Computed values

## Ta₃Cu₅ (#123), +2.4% isotropic strain within the (001) plane
DFT (PBEsol) results
electronic DOS in a window of about ±0.2 eV centered on the Fermi energy: 0.940 states/eV per atom
⟨σ∥⟩ (tension positive): 3.052 GPa

## chalcopyrite copper gallium diselenide, under biaxial strain of +1.6% in the (110) plane, other dimensions fixed
SCAN results
computed bandgap energy: 0.3 eV
measured: unstrained CuGaSe2 (chalcopyrite, I-42d): band gap = 1.68 eV (300 K)

## FeRh₄Zn₂Sn (#123)
DFT (PBEsol) results
stiffness matrix element C44: 114.3 GPa
ν (Hill average): 0.312
longitudinal wave velocity of the polycrystalline aggregate: 5.501 km s⁻¹
vt (polycrystal): 2.874 km s⁻¹
θD from elastic constants: 398.4 K

## Sc₄BiS₃ (#139)
DFT (PBEsol) results
enthalpy of formation: -1.5 eV atom⁻¹

## Zr₂AgAuCd₄ (#38)
DFT (r2SCAN) results
enthalpy of formation: -0.2 eV atom⁻¹

## inverse Heusler Mn₂CoSi
OFR2 results
remark: doubtful
magnetic moment: 0.8 Bohr magnetons per atom

## LaSc₃S₆ (#44)
HSEsol results
computed bandgap energy: 1.9 eV

## In₃Ga₄P₆As (#8), -1.5% isotropic strain within the (100) plane
DFT (r2SCAN) results
first-shell P bond distance (max.): 2.540 Å
strain perpendicular to the (100) plane: 0.977 %

## Fe₂CoAlC (#123), under 1.5 GPa
hybrid DFT (HSE06) results
magnetic moment: 1.2 Bohr magnetons per atom

## C16H8F6O6S2 (P-1), at 1.5 GPa
DFT (LDA) results
remark: doubtful
me*: 2.59 m0

## Ga5Al3N8 (R3m)
DFT (r2SCAN) results
reciprocal of the direction-averaged inverse hole effective mass: 0.615 m0

## Co2Ti3Ge4 (C2/m)
PET-OMat-S (machine-learned potential) results
enthalpy of formation: -0.5 eV atom⁻¹

## TaNi₇ (#225), -1.5% axial strain in the [110] direction
SevenNet-0 (machine-learned potential) results
strain energy: 1.489 meV atom⁻¹
uniaxial normal stress (compression negative): -2.818 GPa

## TiNiAl₆ (#12), C2/m atomic arrangement with 50% mixed pairs
DFT (PBEsol) results
average volume per atom: 15 Å3/atom

## MnCo₇ (#225), under 3 GPa
PBEsol+DMFT results
highest long-lived on-site d-electron moment in the paramagnetic (PM) phase: 2.060 Bohr magnetons
maximum instantaneous local moment of a d shell: 2.744 Bohr magnetons

## Pb₃MgSe₄ (#166)
GFN1-xTB (tight binding) results
average volume per atom: 24 Å3/atom